Simulation summary

With ωB97X-D3(BJ), we obtain for gaseous YCl3(thf)⁺ (doublet, cation of: trichloro(tetrahydrofuran)yttrium) a highest Hirshfeld spin population on one Cl atom of 0.50 and a Hirshfeld spin population on the tetrahydrofuran ligand of 0.00.